{"formula": "molybdenum (Mo)", "sg": "Im-3m", "case": "Cu-S pair (Cu on Mo's site and S on Mo's site), 108-site supercell, 2.36 Å apart, on lattice sites 2.73 Å apart, sharing no host neighbours", "xc": "DFT (r2SCAN)", "remark": "this method missed its lab check on indium's pairs in Cu and Ag; may not be converged with the k-mesh", "binding energy (positive for attraction) [eV]": 0.062}